formula & symmetry & functional & remark & mean Ge–neighbor distance (4 nearest neighbors) [Å] \\
\hline
monoclinic SnGeSi4O12 & C2 & PBE & doubtful & 1.774 \\